DFT results

HSE06 on r2SCAN geometries run on amorphous In-Ga-Zn oxide (In:Ga:Zn = 1:2:1), O atom (bonded to 1 In, 2 Ga and 1 Zn; 3.74 Å from the defect) at an O vacancy holding one H (charge +1; as H on metal; the missing O was bonded to 1 In and 2 Zn; nearest metals Zn at 1.9 Å, In at 1.9 Å, Zn at 1.9 Å, Ga at 3.5 Å and Ga at 3.7 Å) (remark: such values missed their lab check; a learned potential made the glass; includes a lasting rearrangement of the glass) finished: quadrupole coupling C_Q of ¹⁷O = 0.79 MHz
LAK run on F replacing O in the TaN(001) / a-SiO₂ / TaN(001) stack with 4.0 O atoms per nm² in excess, in amorphous SiO₂, 9.2 Å from the outermost electrode layer at interface 1, site with 2 Si nearest neighbours, areal density 8.0×10¹³ cm⁻² (remark: one site in one model; another charge is nearly as low) finished: charge state at the electrode's Fermi level = 0.00 e, number of Bader electrons that the electrode gains from the defect = 0.01, Bader charge of the F atom = -0.88 e
HSE06 run on Cl-doped amorphous Ga-Zn-O (one Cl_O, Ga:Zn = 2:1), averaged across 3 sites where the replaced O has 3 Ga neighbours (remark: a learned potential made the glass; not checked against measurements) finished: reaction energy of filling the O vacancy (negative if favourable) (from ½Cl2, charge 0 when empty and +1 when filled, Fermi level at the conduction band minimum) = -1.16 eV
r2SCAN run on beta-Ga₂O₃, complex of Li replacing Ga and Si replacing Ga, ground-state configuration in each charge state (remark: the supercell may bias an open shell's anisotropy; not checked against measurements) finished: slope of the formation energy with tensile biaxial strain in the (001) plane (charge +1, Fermi level at the valence band top) = -4 meV/%, slope of the formation energy with tensile strain under uniaxial stress along [100] (charge +1, Fermi level at the valence band top) = -21 meV/%
ωB97M-V/SMD//B3LYP-D4 run on hydrolytic cleavage by H₃O⁺(aq) of the Si–O bond in Si(NH₂)(OH)₂-OSiH₃ (a molecular model of SiO_xN_y), 3 extra explicit H2O, [etchant] = 1 M, associative pathway (remark: this method missed its lab check) finished: electronic energy of the third transition state relative to the separated reactants (H transfer) = -66.5 kJ/mol
r2SCAN on HSE06 geometries run on hafnon (HfSiO₄), complex of La replacing Hf and an O-site vacancy, charge 0, spin 1/2, about Cs symmetry, nucleus: O with 1 Si at 1.61 Å, 1 Hf at 2.16 Å and 1 La at 2.31 Å, 5.65 Å from the atom with the most spin (remark: this charge is never the stable one; in a test radical the isotropic part was over 25% off the all-electron value) finished: isotropic ¹⁷O hyperfine coupling a = -7.20 MHz, axial ¹⁷O hyperfine coupling b (A∥ = a + 2b) = -0.91 MHz
HSE06 run on θ-Al2O3 (C2/m), Be migration by the interstitial mechanism, path: the lowest for long-range travel along one line, charge +2 (remark: a rival form or path lies close; not checked against measurements) finished: lowest principal value of the saddle's elastic dipole less the ground state's orientation average (positive if it expands the crystal) = -11.4 eV, middle principal value of the saddle's elastic dipole less the ground state's orientation average (positive if it expands the crystal) = -1.6 eV, highest principal value of the saddle's elastic dipole less the ground state's orientation average (positive if it expands the crystal) = 14.0 eV
PBEsol run on ZrO₂:Eu (Pca2₁, 12.5% cation-site substitution, 3.12% of O sites vacant for charge balance), fully relaxed, one Zr₂₈Eu₄O₆₂ special quasirandom structure (SQS), single-domain, x_1 along the long axis and x_3 along P, with P referenced to fluorite (remark: not checked against measurements; a more distorted form of the stress-free polar phase is lower; functionals disagree widely) finished: piezoelectric constant e33 = -1.03 C/m²
collision-limit rate theory on ωB97M-V//ωB97X-D3(BJ) run on protolysis reaction IrCl(CO)₃(g) + HN(CH₃)₂(g) → Ir(N(CH₃)₂)(CO)₃(g) + HCl(g) (remark: this method missed its lab check on rates; no saddle was found, and the real rate may be far lower) finished: log10 of an upper bound on the reaction probability per collision (100 °C, high-pressure limit) = -15.7, log10 of an upper bound on the reaction probability per collision (200 °C, high-pressure limit) = -12.7, log10 of an upper bound on the reaction probability per collision (300 °C, high-pressure limit) = -10.8, log10 of an upper bound on the reaction probability per collision (400 °C, high-pressure limit) = -9.4
PBEsol run on Mo(110) with no preadsorbed species, band of the antisymmetric C-H stretch of CH3 bonded to Ga and Mo (one mode per cell) at the reacting site after the step GaMe3 → GaMe2* + Me*, 1.1 nm² supercell (remark: the product may have lower forms) finished: mean length of the stretching bonds = 1.103 Å
LDA run on a (001) superlattice of anatase TiO2 and GeO2, 2 and 1 cation planes in turn, stress-free (remark: not checked against measurements) finished: energy relative to 0.667 anatase TiO2 + 0.333 rutile GeO2 = 124.6 meV per formula unit
r2SCAN run on oxygen vacancy with N added, close to the interface between Al₂O₃ and As-terminated In₀.₅Ga₀.₅As(001), interface 1 (upper In₀.₅Ga₀.₅As(001), As-terminated, against Al₂O₃) + 1.0 Å into a-Al₂O₃ (remark: one site in one model; includes a wider rearrangement of the stack; not checked against measurements) finished: passivation reaction energy (negative if exothermic) exchanging atoms with N2 molecules (Fermi level at mid-gap of In0.5Ga0.5As) = -1.28 eV, passivation reaction energy (negative if exothermic) from NH3, releasing 3/2 H2 (Fermi level at mid-gap of In0.5Ga0.5As) = -0.29 eV
HSE06 run on cubic BN, complex of Be replacing B and C replacing N, charge -1, spin 1/2, about C3v symmetry, nucleus: B with 4 N at 1.55 to 1.57 Å, 3.83 Å from the atom with the most spin, mean of 3 alike (remark: in a test radical the isotropic part was over 25% off the all-electron value) finished: isotropic ¹¹B hyperfine coupling a = 3.27 MHz, axial ¹¹B hyperfine coupling b (A∥ = a + 2b) = 0.99 MHz
ωB97M-V//ωB97X-D3(BJ) run on gas-phase dissociation SbCl2(NHtBu)⁺ → SbCl2 + NHtBu⁺ (rearranged) (remark: not checked against measurements; the ion is at best metastable) finished: dissociation energy at 0 K = -0.78 eV
HSE06-D3(BJ)//r2SCAN+rVV10 run on clean (110) facet of GaAs, etch step PF3(g) → F (on 1 Ga) + PF2 (on 1 As) (PF3 breaking its P-F bond), 1.35 nm² supercell (remark: its k-points omit Γ, so the gap may be too wide) finished: calculated gap of the thin slab with its surface states (before the step) = 2.03 eV, highest occupied level of the slab (before the step, relative to vacuum) = -5.70 eV, lowest unoccupied level of the slab (before the step, relative to vacuum) = -3.67 eV, calculated gap of the thin slab with its surface states (at the transition state) = 2.01 eV, calculated gap of the thin slab with its surface states (with the products adsorbed) = 2.03 eV
rev-vdW-DF2 run on clean monoclinic WO₃(001), ordered monolayer of C6H6O (R-OH → RO* + H*, R = phenyl, H* on a surface anion) (remark: not checked against measurements; a small difference, which magnifies errors; at one density or more, protons moved, so the layer isn't quite the equation's product) finished: reaction energy per added molecule (on going from 1.84 to 3.69 per nm², negative if favourable) = -1.4 eV